Simulation summary

Cd$_{6}$S$_{3}$SeTe$_{2}$ [P3m1, trigonal] / PET-OMat-S (machine-learned potential) / cell volume per atom: 30 Å3/atom